| formula | space group | method | remark | result |
|---|---|---|---|---|
| FePd2Be3 | P4/mmm | DFT-PBEsol | the magnetic order is undecided | maximum local moment m_max 1.19 μB; saturation magnetisation μ_0M_s 0.00 T; magnitude of the spin polarization at the Fermi level 0.00 %; E(lowest non-FM order) − E(FM) -2 meV per magnetic atom |
| Pt2IrO6 | P-3m1 | DFT-r2SCAN | the magnetic order is undecided | maximum local moment m_max 0.16 μB; saturation magnetisation μ_0M_s 0.04 T; magnitude of the spin polarization at the Fermi level 0.00 %; E(lowest non-FM order) − E(FM) 0.0 meV per magnetic atom |
| CsMn2SbBr2 | P6_3/mmc | DFT-r2SCAN | - | maximum local moment m_max 4.21 μB; saturation magnetisation μ_0M_s 0.00 T; E(lowest non-FM order) − E(FM) -174 meV per magnetic atom |
| Pt3RhO5 | Pm | DFT-r2SCAN | the magnetic order is undecided | maximum local moment m_max 0.65 μB; saturation magnetisation μ_0M_s 0.01 T; magnitude of the spin polarization at the Fermi level 6 %; E(lowest non-FM order) − E(FM) -6 meV per magnetic atom |